DFT results

According to r2SCAN meta-GGA, Li4Be3As3O12Cl [P-43n, no. 218] has a cV(298 K) of 0.748 J/g·K. According to r2SCAN meta-GGA, Sc2Cu2Ba3O5S2 [I4/mmm, no. 139] has an average Ba vibrational frequency ωav of 104 cm⁻¹, an average Cu vibrational frequency ωav of 80 cm⁻¹, an average Sc vibrational frequency ωav of 302 cm⁻¹, an average O vibrational frequency ωav of 359 cm⁻¹ and an average S vibrational frequency ωav of 206 cm⁻¹. According to r2SCAN meta-GGA, AlB2-type zirconium boride has a dω_max/dP of 4.6 cm-1/GPa, a mode Grüneisen parameter γ(ω_max) of 1.44, a lowest mode gamma of vibrations at 50 cm-1 or higher of 1.21 and a bulk modulus of elasticity of 242 GPa. In the lab, it shows a bulk modulus of 218 GPa. According to r2SCAN + spin-orbit coupling, electrons in clinopyroxene CaZnGe2O6 [C2/c] has a Seebeck coefficient at 900 K and a carrier concentration of 1e+18 cm⁻³ of -506 μV K⁻¹, a Seebeck coefficient at 900 K and a carrier concentration of 1e+19 cm⁻³ of -310 μV K⁻¹ and a Seebeck coefficient at 900 K and a carrier concentration of 1e+20 cm⁻³ of -134 μV K⁻¹.